{"compound": "monoclinic MnBrCl", "space_group": "#12", "method": "r²SCAN+U+rVV10", "mean Bader atomic volume of manganese [Å^3]": 11.7, "mean Bader atomic volume of bromine [Å^3]": 34.0, "mean Bader atomic volume of chlorine [Å^3]": 29.1}
{"compound": "orthorhombic Gd2OsB6", "space_group": "#55", "method": "r²SCAN", "mean Bader atomic volume of gadolinium [Å^3]": 14.1, "mean Bader atomic volume of osmium [Å^3]": 16.2, "mean Bader atomic volume of boron [Å^3]": 9.0}
{"compound": "orthorhombic Ca3Cd2In", "space_group": "#65", "method": "r²SCAN", "mean Bader atomic volume of calcium [Å^3]": 15.8, "mean Bader atomic volume of cadmium [Å^3]": 39.0, "mean Bader atomic volume of indium [Å^3]": 42.2}
{"compound": "orthorhombic NaLiMgCl4", "space_group": "#74", "method": "r²SCAN", "mean Bader atomic volume of sodium [Å^3]": 8.5, "mean Bader atomic volume of lithium [Å^3]": 4.0, "mean Bader atomic volume of magnesium [Å^3]": 5.7, "mean Bader atomic volume of chlorine [Å^3]": 33.8}